Relaxed structures from a DFT study of Re on Sn's site in free-standing monolayer 1T-SnS2

They can include metastable forms and reference structures, such as a clean host or a free molecule. Learned potentials proposed many of the starting structures, and made any amorphous part.

A slab (ReS72Sn35, charge +2, net moment 1 μB), relaxed in r2SCAN+rVV10:
108
Lattice="21.931 0 0 -10.9655 18.9928 0 0 0 19" pbc="T T F"
S 10.965 17.038 7.862
S 1.733 1.021 8.07
S 5.466 1.045 8.087
S 16.465 1.045 8.088
S 20.197 1.021 8.07
S 9.134 1.052 8.102
S 12.798 1.052 8.103
S 0.001 4.237 8.142
S 3.608 4.203 8.136
S 7.3 4.22 8.097
S 10.966 4.22 8.096
S 14.631 4.22 8.096
S 18.323 4.203 8.134
S -1.824 7.385 8.146
S 1.825 7.385 8.147
S 5.474 7.382 8.121
S 9.135 7.389 8.104
S 12.795 7.389 8.103
S 16.458 7.382 8.119
S -3.655 10.555 8.138
S 0.001 10.552 8.144
S 3.655 10.555 8.14
S 7.312 10.562 8.124
S 10.965 10.564 8.104
S 14.619 10.561 8.121
S -1.832 13.718 8.139
S 1.833 13.718 8.141
S 12.793 13.771 8.148
S -7.333 16.841 8.118
S 7.332 16.84 8.121
S -3.665 16.88 8.124
S 0.001 16.881 8.123
S 3.666 16.879 8.127
S -5.491 13.72 8.152
S 5.491 13.72 8.156
S 9.137 13.771 8.151
Re 10.965 18.881 8.98
Sn 7.326 0.004 9.573
Sn 10.966 0.005 9.58
Sn 14.605 0.004 9.575
Sn 5.484 3.172 9.557
Sn 9.14 3.169 9.563
Sn 12.792 3.169 9.564
Sn 16.448 3.172 9.557
Sn -3.66 6.345 9.602
Sn 3.66 6.345 9.604
Sn 7.313 6.329 9.574
Sn 10.966 6.327 9.565
Sn 14.619 6.329 9.573
Sn 0 6.375 9.623
Sn -5.478 9.488 9.594
Sn -1.828 9.507 9.612
Sn 1.828 9.507 9.613
Sn 5.479 9.489 9.597
Sn 9.138 9.486 9.576
Sn 12.793 9.485 9.575
Sn -7.287 12.629 9.61
Sn 7.288 12.629 9.613
Sn 10.966 12.645 9.568
Sn -3.641 12.652 9.614
Sn 0 12.662 9.608
Sn 3.641 12.653 9.617
Sn -5.432 15.811 9.615
Sn -1.814 15.825 9.6
Sn 1.814 15.825 9.602
Sn 5.432 15.811 9.619
Sn -7.266 18.973 9.554
Sn 7.266 18.973 9.556
Sn -1.801 3.244 9.659
Sn 1.801 3.245 9.661
Sn -9.006 15.765 9.697
Sn 9.006 15.765 9.7
S -9.387 18.062 10.734
S 9.388 18.063 10.736
S 0 1.877 10.808
S 3.616 2.075 11.01
S 7.29 2.106 11.029
S 10.966 2.113 11.035
S 14.642 2.106 11.029
S 18.315 2.076 11.01
S 5.475 5.259 11.045
S 9.135 5.271 11.034
S 12.796 5.272 11.034
S 16.456 5.259 11.044
S 7.314 8.441 11.049
S 10.966 8.446 11.039
S 14.618 8.441 11.047
S 12.784 11.628 11.05
S 10.966 14.853 11.017
S -1.815 5.294 11.108
S 1.814 5.294 11.109
S -3.657 8.439 11.072
S 3.657 8.439 11.075
S 0 8.457 11.089
S -5.48 11.599 11.077
S -1.825 11.61 11.083
S 1.825 11.609 11.084
S 5.48 11.599 11.08
S 9.148 11.627 11.051
S -7.263 14.765 11.134
S -3.641 14.773 11.082
S 0 14.776 11.074
S 3.64 14.773 11.085
S 7.264 14.766 11.138
S -5.515 17.935 11.052
S -1.836 17.943 11.052
S 1.836 17.943 11.053
S 5.515 17.935 11.054

A slab (ReS72Sn35, charge +2, net moment 3 μB), relaxed in r2SCAN+rVV10:
108
Lattice="21.931 0 0 -10.9655 18.9928 0 0 0 19" pbc="T T F"
S 1.753 1.016 7.985
S 5.475 1.042 7.992
S 20.183 1.027 7.998
S 9.138 1.059 8.006
S 12.8 1.071 8.013
S 16.461 1.064 8.004
S -0.01 4.249 8.024
S 3.637 4.221 7.995
S 7.318 4.223 7.996
S 10.977 4.233 8.037
S 1.812 7.383 8.036
S 5.483 7.381 8
S 9.157 7.384 8.027
S 3.643 10.545 8.002
S 7.325 10.548 7.994
S 10.988 10.541 8.028
S -1.844 13.704 8.049
S 1.811 13.709 8.006
S 5.483 13.716 7.984
S 9.148 13.725 7.981
S 12.817 13.725 8.028
S -7.288 16.863 8.006
S -3.661 16.873 8.029
S -0.009 16.878 8.008
S 3.653 16.889 7.992
S 7.296 16.881 7.961
S 10.977 16.971 7.986
S 14.626 4.241 8.05
S 18.294 4.234 8.055
S -1.836 7.389 8.086
S 12.804 7.387 8.075
S 16.452 7.389 8.099
S -3.662 10.544 8.095
S -0.021 10.542 8.052
S 14.63 10.547 8.086
S -5.48 13.707 8.071
Re -0.001 0 9.051
Sn 5.488 3.168 9.442
Sn 7.305 12.657 9.449
Sn 9.084 15.814 9.446
Sn 7.321 0.003 9.476
Sn 10.968 0 9.464
Sn -1.814 3.217 9.522
Sn 1.82 3.215 9.482
Sn 9.137 3.167 9.48
Sn 12.798 3.167 9.509
Sn 16.449 3.167 9.493
Sn 3.663 6.339 9.477
Sn 7.312 6.33 9.472
Sn 10.969 6.333 9.533
Sn 0.002 6.36 9.539
Sn 1.829 9.506 9.499
Sn 5.485 9.499 9.451
Sn 9.142 9.5 9.487
Sn 12.797 9.498 9.547
Sn -7.302 12.651 9.543
Sn 0.001 12.662 9.508
Sn 3.651 12.66 9.456
Sn 10.967 12.66 9.462
Sn -9.085 15.812 9.497
Sn -5.456 15.815 9.523
Sn -1.819 15.824 9.497
Sn 1.824 15.824 9.461
Sn 5.459 15.814 9.454
Sn -7.271 18.962 9.474
Sn 3.65 18.99 9.469
Sn 7.273 18.955 9.464
Sn -3.659 6.342 9.564
Sn 14.624 6.333 9.561
Sn -5.481 9.496 9.574
Sn -1.83 9.505 9.562
Sn -3.649 12.655 9.555
S 0.013 1.879 10.731
S 9.33 18.044 10.705
S -9.329 18.058 10.72
S 3.628 2.093 10.896
S 7.291 2.11 10.933
S 18.316 2.068 10.926
S 5.476 5.261 10.931
S 3.669 8.44 10.948
S 7.302 8.445 10.941
S 5.488 11.61 10.924
S 9.132 11.634 10.934
S 3.655 14.77 10.929
S 7.305 14.787 10.924
S 10.951 14.826 10.899
S 1.832 17.936 10.937
S 5.496 17.918 10.936
S 10.96 2.101 10.954
S 14.639 2.09 10.959
S 16.462 5.243 11.008
S -1.803 5.262 11.016
S 1.831 5.267 10.972
S 9.122 5.269 10.96
S 12.792 5.261 10.999
S -3.646 8.438 11.039
S 14.615 8.443 11.03
S 0.021 8.451 11.004
S 10.95 8.454 10.987
S -5.486 11.62 11.029
S -1.809 11.619 11.013
S 1.847 11.615 10.96
S 12.768 11.639 10.986
S -7.313 14.799 10.995
S -3.641 14.785 10.995
S 0.014 14.783 10.961
S -5.492 17.941 10.963
S -1.826 17.947 10.951

A slab (ReS72Sn35, net moment 3 μB), relaxed in r2SCAN+rVV10:
108
Lattice="21.931 0 0 -10.9655 18.9928 0 0 0 19" pbc="T T F"
S 5.473 1.053 8.031
S 9.135 1.051 8.032
S 12.796 1.051 8.032
S 16.458 1.053 8.029
S 0.001 4.224 8.031
S 3.648 4.213 8.03
S 7.307 4.219 8.026
S 10.965 4.218 8.024
S 14.623 4.219 8.024
S 18.283 4.213 8.027
S -1.824 7.386 8.038
S 1.826 7.386 8.04
S 5.478 7.385 8.031
S 9.136 7.387 8.024
S 12.794 7.387 8.023
S 16.453 7.386 8.029
S -3.652 10.554 8.04
S 0.001 10.553 8.045
S 3.653 10.553 8.042
S 7.308 10.556 8.031
S 10.965 10.555 8.024
S 14.622 10.557 8.03
S -5.481 13.72 8.04
S -1.826 13.718 8.046
S 1.827 13.717 8.046
S 5.482 13.719 8.041
S 9.141 13.727 8.029
S 12.79 13.728 8.029
S -7.307 16.882 8.033
S -3.656 16.881 8.042
S 0 16.88 8.043
S 3.656 16.88 8.041
S 7.308 16.881 8.031
S 1.724 0.996 8.106
S 20.208 0.995 8.103
S 10.966 17.002 8.104
Re 0.001 0 9.498
Sn 3.647 0 9.5
Sn 7.305 0 9.501
Sn 10.966 0 9.501
Sn 14.627 0 9.499
Sn 18.285 0.001 9.497
Sn -1.823 3.158 9.496
Sn 1.823 3.158 9.498
Sn 5.479 3.163 9.492
Sn 9.137 3.165 9.491
Sn 12.794 3.165 9.49
Sn 16.452 3.164 9.49
Sn -3.652 6.326 9.497
Sn 0 6.327 9.505
Sn 3.653 6.326 9.499
Sn 7.309 6.33 9.491
Sn 10.965 6.331 9.487
Sn 14.622 6.33 9.489
Sn -5.483 9.496 9.498
Sn -1.827 9.495 9.508
Sn 1.828 9.495 9.509
Sn 5.483 9.496 9.5
Sn 9.138 9.498 9.49
Sn 12.793 9.498 9.489
Sn -7.313 12.667 9.498
Sn -3.656 12.663 9.509
Sn 0 12.662 9.513
Sn 3.657 12.663 9.51
Sn 7.313 12.667 9.499
Sn 10.965 12.666 9.491
Sn -9.142 15.835 9.498
Sn -5.486 15.83 9.508
Sn -1.828 15.828 9.511
Sn 1.829 15.828 9.511
Sn 5.486 15.83 9.506
Sn 9.142 15.835 9.497
S 0 1.99 10.891
S -9.242 17.998 10.892
S 9.242 17.998 10.89
S 3.657 2.112 10.966
S 7.309 2.113 10.96
S 10.966 2.114 10.959
S 14.623 2.113 10.958
S 18.274 2.112 10.963
S -1.824 5.265 10.966
S 1.824 5.265 10.968
S 5.484 5.274 10.959
S 9.139 5.276 10.955
S 12.793 5.276 10.953
S 16.448 5.273 10.957
S -3.657 8.436 10.966
S 0 8.437 10.973
S 3.658 8.436 10.968
S 7.313 8.44 10.959
S 10.966 8.441 10.953
S 14.618 8.44 10.957
S -5.489 11.607 10.967
S -1.829 11.605 10.975
S 1.83 11.605 10.976
S 5.489 11.607 10.968
S 9.141 11.607 10.958
S 12.79 11.607 10.957
S -7.318 14.78 10.968
S -3.658 14.774 10.974
S 0 14.774 10.977
S 3.66 14.774 10.974
S 7.319 14.781 10.968
S 10.965 14.77 10.963
S -5.494 17.941 10.97
S -1.831 17.943 10.97
S 1.832 17.943 10.969
S 5.495 17.941 10.968

A slab (ReS72Sn35, net moment 1 μB), relaxed in r2SCAN+rVV10:
108
Lattice="21.931 0 0 -10.9655 18.9928 0 0 0 19" pbc="T T F"
S 5.473 1.052 8.037
S 9.134 1.051 8.034
S 12.795 1.051 8.03
S 16.455 1.054 8.022
S -0.003 4.232 8.029
S 3.653 4.218 8.031
S 7.31 4.22 8.028
S 10.966 4.219 8.026
S 14.622 4.22 8.024
S 18.281 4.215 8.023
S -1.825 7.389 8.037
S 1.826 7.387 8.038
S 5.48 7.386 8.032
S 9.137 7.386 8.027
S 12.795 7.386 8.026
S 16.453 7.386 8.03
S -3.655 10.555 8.039
S -0.001 10.553 8.041
S 3.653 10.553 8.038
S 7.309 10.554 8.032
S 10.966 10.552 8.028
S 14.622 10.556 8.033
S -5.484 13.722 8.044
S -1.83 13.718 8.044
S 1.826 13.717 8.041
S 5.481 13.718 8.037
S 9.139 13.72 8.03
S 12.791 13.727 8.036
S -7.313 16.885 8.046
S -3.66 16.882 8.044
S -0.003 16.88 8.039
S 3.654 16.879 8.036
S 7.299 16.88 8.028
S 1.713 0.989 8.134
S 20.22 0.988 8.106
S 10.965 17.015 8.133
Re 0.001 -0.002 9.507
Sn 3.651 0.002 9.514
Sn 7.306 0.001 9.504
Sn 10.966 0 9.499
Sn 14.625 -0.001 9.495
Sn 18.281 0.001 9.486
Sn -1.825 3.161 9.487
Sn 1.83 3.169 9.5
Sn 5.483 3.165 9.494
Sn 9.139 3.165 9.494
Sn 12.795 3.164 9.491
Sn 16.452 3.164 9.486
Sn -3.652 6.327 9.496
Sn 0 6.331 9.505
Sn 3.655 6.33 9.5
Sn 7.311 6.331 9.494
Sn 10.967 6.33 9.491
Sn 14.623 6.33 9.491
Sn -5.483 9.496 9.499
Sn -1.828 9.497 9.506
Sn 1.827 9.496 9.505
Sn 5.483 9.496 9.499
Sn 9.138 9.496 9.494
Sn 12.794 9.496 9.493
Sn -7.313 12.665 9.504
Sn -3.657 12.663 9.509
Sn -0.001 12.662 9.508
Sn 3.655 12.662 9.504
Sn 7.311 12.662 9.499
Sn 10.966 12.661 9.493
Sn -9.141 15.83 9.514
Sn -5.486 15.83 9.515
Sn -1.83 15.828 9.509
Sn 1.827 15.828 9.505
Sn 5.482 15.828 9.505
Sn 9.135 15.823 9.498
S 0.001 1.98 10.87
S -9.252 18.004 10.899
S 9.251 18.002 10.869
S 3.666 2.115 10.972
S 7.312 2.114 10.963
S 10.968 2.113 10.96
S 14.625 2.111 10.955
S 18.277 2.109 10.956
S -1.825 5.265 10.963
S 1.827 5.273 10.969
S 5.485 5.275 10.961
S 9.14 5.276 10.958
S 12.795 5.275 10.956
S 16.45 5.271 10.956
S -3.657 8.436 10.966
S 0 8.441 10.971
S 3.657 8.439 10.967
S 7.313 8.44 10.961
S 10.966 8.44 10.958
S 14.62 8.438 10.96
S -5.487 11.606 10.969
S -1.829 11.606 10.973
S 1.828 11.606 10.971
S 5.486 11.606 10.966
S 9.139 11.606 10.961
S 12.79 11.604 10.962
S -7.315 14.777 10.978
S -3.656 14.773 10.976
S 0 14.774 10.973
S 3.656 14.773 10.97
S 7.312 14.774 10.968
S 10.968 14.761 10.971
S -5.489 17.94 10.978
S -1.829 17.942 10.97
S 1.831 17.941 10.965
S 5.493 17.941 10.963

A slab (ReS72Sn35, charge +1, net moment 2 μB), relaxed in r2SCAN+rVV10:
108
Lattice="21.931 0 0 -10.9655 18.9928 0 0 0 19" pbc="T T F"
S 1.752 1.014 8.014
S 5.468 1.041 8.023
S 16.463 1.039 8.021
S 20.18 1.013 8.01
S 9.135 1.052 8.029
S 12.796 1.051 8.029
S 0.002 4.239 8.022
S 3.634 4.217 8.025
S 7.308 4.22 8.016
S 10.965 4.219 8.021
S 14.623 4.219 8.014
S 18.297 4.216 8.021
S -1.825 7.388 8.043
S 1.827 7.388 8.046
S 5.479 7.387 8.031
S 9.136 7.388 8.023
S 12.794 7.388 8.022
S 16.453 7.386 8.029
S -3.653 10.553 8.045
S 3.654 10.553 8.047
S 7.309 10.557 8.034
S 10.965 10.556 8.021
S 14.622 10.556 8.032
S -5.481 13.716 8.046
S 5.481 13.717 8.05
S 9.132 13.738 8.033
S 12.798 13.738 8.031
S -7.294 16.87 8.02
S -3.653 16.88 8.044
S 0.001 16.88 8.045
S 3.654 16.879 8.045
S 7.295 16.868 8.023
S 10.964 16.969 8.025
S 0.001 10.552 8.05
S -1.827 13.717 8.05
S 1.828 13.717 8.052
Re 0.001 -0.001 9.081
Sn 7.32 0 9.5
Sn 10.966 0.001 9.503
Sn 14.612 0 9.5
Sn -1.813 3.211 9.506
Sn 1.813 3.215 9.512
Sn 5.484 3.167 9.47
Sn 9.139 3.167 9.488
Sn 12.793 3.167 9.488
Sn 16.448 3.166 9.467
Sn -3.659 6.339 9.499
Sn 3.66 6.339 9.502
Sn 7.312 6.331 9.49
Sn 10.965 6.331 9.487
Sn 14.619 6.331 9.487
Sn 0 6.358 9.513
Sn -5.483 9.495 9.503
Sn -1.829 9.503 9.515
Sn 1.829 9.503 9.516
Sn 5.483 9.495 9.506
Sn 9.139 9.495 9.493
Sn 12.792 9.494 9.491
Sn -7.304 12.652 9.504
Sn -3.649 12.657 9.516
Sn 0 12.662 9.517
Sn 3.649 12.657 9.519
Sn 7.304 12.652 9.508
Sn 10.965 12.66 9.478
Sn -9.084 15.815 9.517
Sn -5.457 15.814 9.512
Sn -1.82 15.826 9.516
Sn 1.821 15.825 9.517
Sn 5.457 15.814 9.516
Sn 9.083 15.814 9.521
Sn -7.277 18.956 9.505
Sn 7.279 18.958 9.504
S -0.001 1.889 10.746
S -9.322 18.047 10.744
S 9.325 18.05 10.746
S 3.624 2.093 10.923
S 18.306 2.094 10.922
S 10.966 14.811 10.929
S 7.294 2.111 10.952
S 10.966 2.114 10.959
S 14.637 2.112 10.95
S -1.815 5.272 10.979
S 1.815 5.274 10.983
S 5.476 5.262 10.953
S 9.135 5.274 10.954
S 12.796 5.274 10.953
S 16.456 5.262 10.95
S -3.656 8.435 10.973
S -0.001 8.446 10.985
S 3.656 8.436 10.976
S 7.313 8.439 10.962
S 10.966 8.443 10.956
S 14.619 8.439 10.96
S -5.486 11.606 10.976
S -1.828 11.606 10.985
S 1.827 11.606 10.987
S 5.486 11.606 10.979
S 9.146 11.619 10.959
S 12.786 11.619 10.957
S -7.302 14.783 10.986
S -3.651 14.77 10.985
S 0 14.773 10.986
S 3.65 14.77 10.987
S 7.302 14.783 10.99
S -5.491 17.929 10.979
S -1.831 17.942 10.974
S 1.831 17.943 10.974
S 5.492 17.931 10.98

A slab (ReS72Sn35, charge +1), relaxed in r2SCAN+rVV10:
108
Lattice="21.931 0 0 -10.9655 18.9928 0 0 0 19" pbc="T T F"
S 10.966 17.037 7.857
S 5.488 1.059 8.121
S 9.137 1.055 8.131
S 12.793 1.055 8.132
S 16.442 1.06 8.122
S 7.298 4.222 8.14
S 10.965 4.222 8.131
S 14.632 4.222 8.141
S 9.134 7.388 8.135
S 12.796 7.388 8.135
S 7.306 10.555 8.145
S 10.965 10.555 8.121
S 14.624 10.555 8.145
S 9.13 13.753 8.143
S 12.8 13.753 8.143
S -7.311 16.815 8.118
S 7.309 16.815 8.119
S -3.654 16.881 8.138
S -0.001 16.88 8.144
S 3.653 16.881 8.139
S 1.738 1.013 8.186
S 20.192 1.013 8.186
S -0.001 4.228 8.194
S 3.614 4.205 8.182
S 18.316 4.204 8.184
S -1.824 7.382 8.186
S 1.823 7.383 8.186
S 5.469 7.381 8.158
S 16.461 7.381 8.159
S -3.65 10.547 8.172
S -0.001 10.548 8.178
S 3.649 10.547 8.171
S -5.477 13.707 8.168
S -1.828 13.712 8.164
S 1.827 13.712 8.164
S 5.476 13.708 8.168
Re 10.965 18.796 9.106
Sn 3.673 0.011 9.567
Sn 7.316 0.008 9.598
Sn 10.965 0.006 9.603
Sn 14.614 0.008 9.598
Sn 18.257 0.011 9.568
Sn 5.476 3.172 9.612
Sn 9.136 3.168 9.598
Sn 12.793 3.168 9.598
Sn 16.453 3.172 9.614
Sn -3.653 6.328 9.645
Sn 3.652 6.328 9.644
Sn 7.309 6.33 9.61
Sn 10.965 6.329 9.597
Sn 14.621 6.33 9.61
Sn -5.476 9.485 9.627
Sn -1.826 9.496 9.648
Sn 1.825 9.496 9.648
Sn 5.475 9.485 9.626
Sn 9.137 9.491 9.598
Sn 12.793 9.491 9.598
Sn -7.288 12.635 9.621
Sn 7.287 12.635 9.621
Sn -3.643 12.652 9.638
Sn -0.001 12.66 9.636
Sn 3.642 12.652 9.638
Sn 10.965 12.655 9.566
Sn -5.444 15.822 9.614
Sn -1.818 15.827 9.617
Sn 1.817 15.827 9.617
Sn 5.442 15.822 9.615
Sn -1.799 3.197 9.708
Sn 1.798 3.197 9.706
Sn 0 6.346 9.658
Sn -9.005 15.778 9.67
Sn 9.004 15.778 9.67
S -9.375 18.041 10.782
S 9.375 18.04 10.782
S 0 1.892 10.909
S 10.965 14.862 10.993
S 3.655 2.113 11.08
S 7.305 2.106 11.066
S 10.965 2.114 11.065
S 14.624 2.106 11.067
S 18.275 2.113 11.082
S -1.817 5.289 11.143
S 1.817 5.288 11.142
S 5.489 5.275 11.088
S 9.14 5.277 11.067
S 12.79 5.277 11.068
S 16.441 5.275 11.089
S -3.659 8.439 11.108
S 3.658 8.439 11.108
S 7.319 8.449 11.077
S 14.61 8.449 11.077
S -0.001 8.452 11.121
S 10.965 8.453 11.063
S -5.485 11.601 11.1
S -1.827 11.611 11.11
S 1.826 11.611 11.11
S 5.484 11.601 11.099
S 9.151 11.633 11.059
S 12.779 11.633 11.059
S -7.272 14.761 11.131
S -3.648 14.778 11.093
S -0.001 14.778 11.093
S 3.647 14.778 11.094
S 7.272 14.761 11.131
S -5.515 17.936 11.057
S -1.836 17.942 11.071
S 1.834 17.942 11.071
S 5.514 17.936 11.058

A slab (ReS72Sn35, charge +1, net moment 2 μB), relaxed in HSE06:
108
Lattice="21.9573 0 0 -10.9787 19.0156 0 0 0 19" pbc="T T F"
S 1.752 1.017 8.023
S 5.474 1.042 8.038
S 16.483 1.041 8.037
S 20.204 1.015 8.015
S 9.146 1.052 8.045
S 12.812 1.052 8.045
S 0.003 4.245 8.048
S 3.633 4.222 8.049
S 7.314 4.225 8.033
S 10.978 4.225 8.034
S 14.642 4.225 8.03
S 18.321 4.221 8.042
S 9.146 7.398 8.038
S 12.81 7.398 8.036
S 16.475 7.395 8.049
S 10.977 10.57 8.035
S 14.641 10.569 8.05
S 12.814 13.756 8.045
S -7.302 16.89 8.035
S 7.305 16.888 8.042
S 10.976 16.99 8.032
S -1.826 7.397 8.072
S 1.827 7.397 8.076
S 5.482 7.396 8.054
S -3.656 10.564 8.07
S 0.001 10.563 8.081
S 3.657 10.565 8.075
S 7.315 10.57 8.054
S -5.486 13.732 8.066
S -1.828 13.732 8.076
S 1.83 13.732 8.079
S 5.486 13.733 8.073
S 9.141 13.758 8.051
S -3.656 16.899 8.062
S 0.001 16.899 8.066
S 3.658 16.899 8.065
Re -10.975 19.011 9.081
Sn 7.329 0 9.5
Sn 10.979 0.002 9.504
Sn 14.631 0 9.501
Sn -1.814 3.21 9.508
Sn 1.811 3.218 9.522
Sn 5.489 3.17 9.472
Sn 9.149 3.171 9.486
Sn 12.808 3.171 9.485
Sn 16.468 3.17 9.469
Sn -3.663 6.345 9.507
Sn 3.664 6.346 9.512
Sn 7.32 6.339 9.491
Sn 10.979 6.339 9.483
Sn 14.637 6.339 9.487
Sn -0.001 6.365 9.527
Sn -5.49 9.506 9.509
Sn -1.831 9.514 9.529
Sn 1.831 9.514 9.532
Sn 5.49 9.507 9.515
Sn 9.15 9.507 9.492
Sn 12.807 9.507 9.489
Sn -7.313 12.668 9.506
Sn -3.654 12.672 9.525
Sn 0 12.677 9.531
Sn 3.654 12.673 9.53
Sn 7.313 12.668 9.512
Sn 10.978 12.677 9.476
Sn -9.093 15.835 9.513
Sn -5.464 15.833 9.513
Sn -1.822 15.844 9.522
Sn 1.823 15.845 9.524
Sn 5.464 15.835 9.52
Sn 9.092 15.836 9.525
Sn -7.286 18.978 9.501
Sn 7.292 18.982 9.499
S -0.002 1.886 10.737
S -9.333 18.068 10.728
S 9.338 18.073 10.733
S 3.625 2.09 10.907
S 7.302 2.113 10.935
S 10.979 2.118 10.941
S 14.655 2.115 10.934
S 18.331 2.092 10.905
S 5.483 5.266 10.942
S 9.147 5.28 10.936
S 12.811 5.28 10.934
S 16.474 5.266 10.937
S 7.324 8.449 10.949
S 14.634 8.449 10.945
S 10.979 8.454 10.938
S 9.159 11.634 10.943
S 12.8 11.635 10.94
S 10.98 14.834 10.909
S -1.819 5.273 10.972
S 1.817 5.278 10.98
S -3.663 8.444 10.967
S 3.663 8.445 10.972
S -0.001 8.455 10.984
S -5.496 11.621 10.965
S -1.832 11.621 10.982
S 1.83 11.621 10.985
S 5.496 11.621 10.971
S -7.312 14.802 10.97
S -3.657 14.79 10.974
S -0.001 14.793 10.979
S 3.656 14.791 10.98
S 7.312 14.802 10.979
S -5.499 17.952 10.963
S -1.834 17.966 10.96
S 1.835 17.966 10.962
S 5.503 17.955 10.965

A slab (ReS72Sn35, charge +1), relaxed in HSE06:
108
Lattice="21.9573 0 0 -10.9787 19.0156 0 0 0 19" pbc="T T F"
S 10.98 17.224 7.759
S 1.775 1.035 8.211
S 20.183 1.034 8.212
S 5.507 1.061 8.183
S 9.152 1.058 8.209
S 12.805 1.058 8.209
S 16.45 1.061 8.183
S 0 4.235 8.237
S 3.633 4.214 8.24
S 7.313 4.231 8.219
S 10.979 4.232 8.215
S 14.644 4.231 8.219
S 18.325 4.214 8.241
S 5.482 7.396 8.241
S 9.148 7.405 8.229
S 12.809 7.405 8.229
S 16.476 7.395 8.241
S 7.32 10.576 8.248
S 10.979 10.584 8.233
S 14.637 10.575 8.248
S -1.832 13.725 8.25
S 1.832 13.725 8.25
S -7.331 16.813 8.222
S 7.331 16.813 8.222
S -3.653 16.898 8.217
S 0 16.899 8.224
S 3.653 16.898 8.217
S -1.828 7.393 8.255
S 1.828 7.393 8.255
S -3.657 10.561 8.26
S 0 10.56 8.259
S 3.657 10.562 8.26
S -5.49 13.721 8.272
S 5.49 13.721 8.272
S 9.148 13.797 8.282
S 12.809 13.797 8.282
Re 10.979 18.806 9.141
Sn 3.672 0.03 9.594
Sn 18.284 0.03 9.595
Sn 7.326 0.012 9.656
Sn 10.978 0.008 9.667
Sn 14.631 0.012 9.656
Sn -1.798 3.17 9.719
Sn 1.798 3.17 9.719
Sn 5.481 3.178 9.668
Sn 9.148 3.174 9.663
Sn 12.809 3.174 9.663
Sn 16.476 3.178 9.668
Sn -3.651 6.325 9.698
Sn 0 6.335 9.702
Sn 3.651 6.325 9.698
Sn 7.316 6.337 9.679
Sn 10.979 6.337 9.672
Sn 14.641 6.337 9.68
Sn -5.476 9.489 9.703
Sn -1.825 9.497 9.712
Sn 1.825 9.497 9.712
Sn 5.477 9.489 9.703
Sn 9.148 9.501 9.686
Sn 12.81 9.501 9.686
Sn -7.287 12.641 9.721
Sn 7.287 12.642 9.721
Sn -3.642 12.663 9.716
Sn 0 12.67 9.704
Sn 3.642 12.664 9.716
Sn 10.979 12.673 9.678
Sn -5.434 15.848 9.685
Sn -1.816 15.846 9.682
Sn 1.816 15.846 9.682
Sn 5.434 15.848 9.685
Sn -8.965 15.781 9.831
Sn 8.965 15.781 9.83
S -9.382 18.07 10.801
S 9.383 18.07 10.8
S 0 1.878 10.924
S 3.663 2.112 11.11
S 7.313 2.11 11.109
S 10.978 2.117 11.114
S 14.644 2.11 11.11
S 18.294 2.113 11.11
S 5.493 5.279 11.133
S 9.15 5.283 11.122
S 12.807 5.283 11.122
S 16.464 5.279 11.133
S 7.325 8.456 11.139
S 10.979 8.463 11.131
S 14.632 8.456 11.139
S 9.157 11.648 11.142
S 12.801 11.648 11.143
S -3.644 14.798 11.15
S 0 14.795 11.143
S 3.644 14.798 11.15
S 10.979 14.896 11.077
S -5.532 17.97 11.091
S -1.839 17.966 11.117
S 1.839 17.966 11.117
S 5.532 17.97 11.092
S -1.817 5.268 11.161
S 1.817 5.268 11.161
S -3.656 8.437 11.157
S 0 8.445 11.162
S 3.657 8.437 11.157
S -5.479 11.605 11.17
S -1.824 11.617 11.164
S 1.825 11.617 11.164
S 5.479 11.606 11.169
S -7.24 14.766 11.241
S 7.24 14.767 11.241
